DFT results

When SnTaAsO6 (P312, No. 149) is calculated with HSE, the ΔHf is -1.78 eV per atom.

We ran BLYP on PtSn3S8 (R-3m, No. 166) and found that its mean atomic volume is 26.1 Å³ per atom.

When ordered CdS0.8Te0.2 (I-4, No. 82) is calculated with GGA-PBEsol, the orientationally averaged effective hole mass (harmonic average) is 0.242 mₑ, the shear modulus (VRH average) is 16.72 GPa, the polycrystalline Young's modulus (Hill) is 45.64 GPa, the elastic stiffness c11 is 74.39 GPa and the elastic stiffness c12 is 44.42 GPa.

We ran LAK on CuZnGa (P-62m, No. 189) and found that its density of states within about 0.2 eV of the Fermi energy is 0.201 states/eV per atom.

When Ga3AlP2N2 (Pmm2, No. 25) is calculated with PET-OMat-S (machine-learned potential), the bulk modulus B0 is 107 GPa.

When TiCo3Zn2 (P4/mmm, No. 123) is calculated with GGA-PBEsol, the ΔHf is -0.22 eV per atom.

We ran HSE on ZrMo2VSi4 (Pmm2) and found that its theoretical bandgap energy is 0.00 eV.

We ran HISS on TiWCoCu (Pmmm) and found that its theoretical bandgap energy is 0.00 eV.

When TaNb2MoP4 (Pmm2) is calculated with PET-OMat-S (machine-learned potential), the ΔHf is -0.88 eV per atom.

Measurements on unstrained Nb2N (hexagonal, P63/mmc) find a band gap of 0 eV (a metal, no gap). When Nb2N (P63/mmc) (on the lattice of Mo2N) is calculated with LDA, the theoretical bandgap energy is 0.00 eV.

When Mn2B (I4/mcm, No. 140) (+1% (100) biaxial strain) is calculated with GGA-PBEsol (remark: without LO-TO splitting), the highest phonon wavenumber at q = 0 (without LO–TO splitting) is 630 cm-1.

We ran PET-MAD-S 1.6 (machine-learned potential) on BaSr3Ca4Sn4 (Pm, No. 6) and found that its bulk modulus B0 is 30 GPa.

When PbZn3Se2Te2 (Amm2, No. 38) is calculated with HSE, the theoretical bandgap energy is 1.56 eV.

We ran GGA-PBEsol on NbTi2Ru3 (P4/mmm, No. 123) and found that its density of states within about 0.2 eV of the Fermi energy is 0.601 states/eV per atom, its shear modulus (VRH average) is 97.86 GPa, its polycrystalline Young's modulus (Hill) is 258.7 GPa, its elastic stiffness c11 is 390.4 GPa, its elastic stiffness c12 is 148.6 GPa and its elastic stiffness c13 is 181.5 GPa.

When K5AuSb2 (R-3m, No. 166) is calculated with LDA (remark: doubtful: it includes the strain energy of another functional's geometry), the ΔHf is -0.51 eV per atom.

When In5GaN2Bi4 (C2, No. 5) is calculated with r2SCAN+SOC (remark: doubtful), the density of states within about 0.4 eV of the Fermi energy is 0.379 states/eV per atom.

When NiAuBi3 (P21/m, No. 11) is calculated with HSE, the bulk modulus B0 is 50 GPa.

We ran HSE on MgCN2 (P63/mmc, No. 194) (pressure: 4.5 GPa) and found that its theoretical minimum direct band gap is 5.355 eV.

We ran MS1 on MnRh2Al3 (P4/mmm, No. 123) (+1% (110) biaxial strain) and found that its mean atomic volume is 13.2 Å³ per atom.

When 3R-NbSe2 (-1% (0001) biaxial strain) is calculated with GFN1-xTB (tight binding) (remark: doubtful: it relaxed to a cell whose proportions differ from the given one's by over 8%), the density of states within about 0.2 eV of the Fermi energy is 1.464 states/eV per atom, the average electron speed at the Fermi level is 1.283 10⁵ m/s, the ΔE vs. the undeformed cell is 0.829 meV per atom and the average in-plane stress (tensile positive) is -1.026 GPa.

When Sc2In3AlN6 (Cmmm, No. 65) is calculated with GGA-PBEsol, the CBM effective mass is 0.15 mₑ.

When Al3P2As (P-4m2) is calculated with r²SCAN, the softest optical mode frequency at q = 0 (negative if unstable) is 77.29 cm-1, the direction-averaged lattice contribution to the thermal conductivity at 300 K is 49.14 W/m·K, the κph(300 K) perpendicular to the c axis is 57.76 W/m·K, the c-axis component of the lattice thermal conductivity tensor at 300 K is 31.89 W/m·K and the mean κ_lat of the monoisotopic crystal at T = 300 K is 49.14 W/m·K.

When TaAl3 (I4/mmm) is measured, the density is 7.02 g/cm³ (given as specific gravity). When TaAl3 (Pm-3m) is calculated with r²SCAN, the mass density is 6.943 g/cm^3, the average nearest-neighbor distance is 2.808 Å, the a-axis length is 3.971 Å and the ⟨dNN⟩ (Al site, 12-fold coordination) is 2.808 Å.

We ran rSCAN on ordered Sc0.5In0.5N (P-4m2, No. 115) (under uniaxial strain of -0.75% in the [001] direction) and found that its theoretical minimum direct band gap is 2.319 eV.